DFT results

According to PBEsol, a (110)-oriented MnFe4Al3 surface (P4/mmm) (film thickness 7.9 Å) has a work function φ of 4.74 eV.
According to r2SCAN, a (001)-oriented LaAgCu surface (C2/m) (film thickness 11.5 Å) has a work function φ of 3.68 eV.
According to vdW-DF-cx, a (11-20)-oriented SrCu3 surface (R-3m) (film thickness 6.2 Å) has a work function φ of 3.28 eV.
At the r2SCAN level, the (010) surface of Sr2PdGe2 (C2/m) (6.6 Å film) shows a work function φ of 3.28 eV.
According to HSE06, a (100)-oriented Mg2InBi surface (Pmmn) (film thickness 10.6 Å) (remark: doubtful: the cells may differ in a second way, such as a distortion that only some of them made, so their differences needn't come from the stated change) has a work function φ of 3.65 eV.
According to r²SCAN+SOC, a (010)-oriented La3Al3Si surface (Imm2) (film thickness 11.0 Å) has a work function φ of 3.39 eV.
According to r²SCAN+rVV10, a (100)-oriented Fe3Pt4Ni2 surface (C2/m) (film thickness 7.8 Å) has a work function φ of 4.44 eV.
At the TASK level, a (001)-oriented RhIn4 surface (P4/mmm) (film thickness 12.0 Å) shows a work function φ of 3.55 eV.
At the r2SCAN level, a (110)-oriented PdAu2Sn4 surface (C2/m) (film thickness 11.7 Å) shows a work function φ of 4.37 eV.
According to r2SCAN, the (100) face of LiO3 (lithium ozonide) (Imm2) (film thickness 6.8 Å) has a work function φ of 5.16 eV.
According to HSE06, a (110)-oriented ordered In0.5Ga0.5Bi surface (C2/m) (film thickness 8.5 Å) has a work function φ of 4.05 eV.
At the HSE06 level, the (010) surface of Ba3Zn4Ge2 (C2/m) (6.6 Å film) shows a work function φ of 2.92 eV.
According to HSE06, a (110)-oriented Zr2Ti2VN5 surface (I4mm) (film thickness 6.5 Å) has a work function φ of 2.37 eV.
At the LDA level, a (010)-oriented AuAsTe surface (Cm) (film thickness 8.0 Å) shows a work function φ of 4.79 eV.
According to OFR2, the (100) surface of Hf2Ga5 (P4/mbm) (14.0 Å film) has a work function φ of 3.94 eV.
At the WC level, a (100)-oriented Sc2Pt5Zn surface (Pbam) (film thickness 8.3 Å) shows a work function φ of 3.81 eV.
According to r2SCAN, a (101)-oriented NbSn2 surface (I4/mcm) (film thickness 4.3 Å) has a work function φ of 4.37 eV.
At the r2SCAN level, a (001)-oriented FeCo5Ga6 surface (Immm) (film thickness 6.0 Å) shows a work function φ of 4.75 eV.
According to PBEsol, a (110)-oriented Sc5Ni4Zn surface (P4/mmm) (film thickness 4.5 Å) has a work function φ of 3.38 eV.
According to LDA, the (100) surface of LaRu2Ge2 (I4/mmm) (8.5 Å film) has a work function φ of 4.41 eV.
At the r2SCAN level, the (11-20) surface of VNiGa (P-6m2) (8.1 Å film) shows a work function φ of 4.78 eV.
At the v2-sregTM level, a (100)-oriented SrNiSiN surface (P4/nmm) (film thickness 5.6 Å) shows a work function φ of 3.26 eV.
According to LDA, a (010)-oriented ordered InAs0.25Sb0.75 surface (C2/m) (film thickness 10.4 Å) has a work function φ of 4.62 eV.
According to HSE06, a (10-11)-oriented Ir2Pd3 surface (R-3m) (film thickness 9.4 Å) has a work function φ of 5.04 eV.
According to WC, a (110)-oriented Zr3Mn2Zn surface (P4/mmm) (film thickness 4.5 Å) has a work function φ of 3.39 eV.
According to MS0, a (111)-oriented Ca2Rh surface (Fm-3m) (film thickness 3.9 Å) has a work function φ of 2.66 eV.
At the v2-sregTM level, a (110)-oriented Zr2Co2Sn surface (Cmmm) (film thickness 3.7 Å) shows a work function φ of 3.50 eV.
According to MS1, the (010) surface of PdGa3Sn (P21/m) (7.8 Å film) has a work function φ of 4.20 eV.
According to HSE06, a (010)-oriented La2PdNiCu surface (P2_1/m) (film thickness 6.2 Å) has a work function φ of 3.01 eV.
According to HSE06, the (001) surface of V2Ru2Ga (Cmcm) (8.3 Å film) has a work function φ of 4.79 eV.
At the PBEsol level, a (001)-oriented Zr2ZnN surface (Cmcm) (film thickness 6.6 Å) shows a work function φ of 3.53 eV.
At the LDA level, a sheet of VSn3SSe7 (Cm) (2 layers) (remark: doubtful) shows a work function φ of 5.77 eV.